DFT results

Q³ α-cristobalite SiO2(101) surface (4.9 SiOH nm⁻²), band of the symmetric C-H stretch of CH2 bonded to C and Ru (2 modes per cell) at the reacting site after the step O-H* + Ru(EtCp)(dmpd) → O-Ru(dmpd)* + EtCpH (dmpd = 2,4-dimethylpentadienyl), supercell cross-section 1.6 nm²; PBEsol (remark: not checked against measurements; the product may have lower forms); infrared intensity (per cell, field normal to the surface) 1.0 km/mol